Crystal	Symmetry	Functional	Remark	Mixing enthalpy with respect to C2/m K₂MoCl₄Br₂ and C2/m Rb₂MoCl₄Br₂ [meV per atom]
RbKMoCl₄Br₂	C2	optPBE-vdW	doubtful: it includes the strain energy of another functional's geometry	1.674